Calculated properties

compound; case; theory; remark; result
N substituting for O near the SiO2/GaN interfaces on both polar faces; GaN(000-1)/a-SiO2, N face, interface 2, 2.6 Å into a-SiO2, site coordinated by 2 Si; HSE; "one site in one model; this method missed its lab check"; "transition level above valence band of GaN (+1/0) 1.27 eV; transition level below conduction band of GaN (+1/0) 1.94 eV; transition level above valence band of amorphous SiO2 (+1/0) 2.31 eV; transition level below conduction band of amorphous SiO2 (+1/0) 5.16 eV; transition level above valence band of GaN (0/-1) 2.14 eV; transition level below conduction band of GaN (0/-1) 1.07 eV"
an N vacancy with added H near the interface of Si3N4 on the polar faces of GaN; 1.5 Å into the amorphous Si3N4 from interface 1, the Ga face, (0001), of GaN against Si3N4; r²SCAN; "one site in one model; the glass itself may hold the carrier; the passivant doesn't stay bonded at the defect; the defect moves or rebonds away from this site; the same calculation in HSE06 missed its lab check"; transition level above valence band of GaN (+2/0) 0.95 eV
interstitial O near the interface of Al2SiO5 on GaN(0001); 1.3 Å into the GaN from interface 2, the N face, (000-1), of GaN against Al2SiO5, bonded to 4 Ga at charge +2, bonded to 3 Ga at charge -2; TASK; "one site in one model; a metastable level in HSE06; includes a wider rearrangement of the stack; the defect moves or rebonds away from this site; its depth differs with its charge; the same calculation in HSE06 missed its lab check"; transition level above valence band of GaN (+2/+1) 1.34 eV
C on Ga's site with added H near the interface of Al2O3 on GaN(0001); interface 1 (Al2O3 on Ga-polar GaN(0001)), 3.3 Å into the GaN; r²SCAN; "one site in one model; the passivant doesn't stay bonded at the defect; includes a wider rearrangement of the stack; involves a charge at which the stack's own anions bond to each other; the same calculation in HSE06 missed its lab check"; transition level above valence band of GaN (+4/+2) 0.18 eV
near-interface O vacancy in HfO2/GaN(0001); GaN(000-1)/a-HfO2, N face, interface 2, 1.9 Å into a-HfO2, site coordinated by 2 Hf; r²SCAN; "one site in one model; one charge is only metastable; a nearby site is lower; a lower state of another sort isn't counted; includes a wider rearrangement of the stack; not converged with the cell's size; a lower structure may be missing; the same calculation in HSE06 missed its lab check"; transition level above valence band of GaN (+2/-1) 2.63 eV
an Al vacancy near the interface of pseudomorphic Al0.25Ga0.75N on GaN(0001); 3.5 Å into the Al0.25Ga0.75N from interface 2, the N face, (000-1), of GaN against Al0.25Ga0.75N, at a site bonded to 4 N; TASK; "one site in one model; the same calculation in HSE06 missed its lab check"; "transition level above valence band of GaN (0/-1) 0.87 eV; transition level above valence band of GaN (-1/-2) 1.28 eV; transition level above valence band of GaN (-2/-3) 1.67 eV"